Calculations on monoclinic CsNa2OSe3Ta (Cm) (pressure: 1 GPa) with HSE yield an electron effective mass m* of 1.50 mₑ. With GGA-PBEsol, we obtain for orthorhombic O3PtZn (Cmmm) a strong-absorption edge at α = 10 × 10⁴ cm⁻¹ of 2.196 eV, a R(589 nm) of 28.94 %, a refractive index at 589 nm of 3.269, an optical constant k at λ = 589 nm of 0.420, a refractive index at 193 nm of 1.785 and an optical constant k at λ = 193 nm of 1.668. Calculations on tetragonal Mo4NiTi5 (P4/mmm) with EAM (force field) yield a softest optical mode frequency at q = 0 (negative if unstable) of 71.75 cm⁻¹. Calculations on tetragonal Ba2O6SnZr (P4/mmm) with SevenNet-l3i5 (machine-learned potential) (remark: without LO-TO splitting) yield an ω_max(Γ) of 672 cm⁻¹. Calculations on hexagonal Ga2Hf6Ni (P-62m) with PET-OMat-S (machine-learned potential) yield an atomic volume of 19 Å^3/atom. With r²SCAN, we obtain for monoclinic Al2Ti2W (C2/m) (pressure: 10 GPa) a lattice parameter a of 12.68 Å, a cell length b of 4.375 Å, a unit-cell parameter c of 2.757 Å, a theoretical density of 7.392 g/cm^3, an average nearest-neighbor distance ⟨dNN⟩ of 2.604 Å and a shortest center-to-vertex distance in the Ti coordination polyhedron of 2.639 Å. Calculations on Mn2CrSe4 (P-42m) with rev-vdW-DF2+SOC (remark: doubtful: the run may have ended in a false, metastable or unconverged electronic or spin state) yield a net spin moment of 1.0 μB per atom. With vdW-DF-cx, we obtain for tetragonal Ag2Au2Ti7Zr (I4mm) a near-Fermi-level density of states (DOS, window half-width ≈ 0.4 eV) of 0.783 states/eV per atom.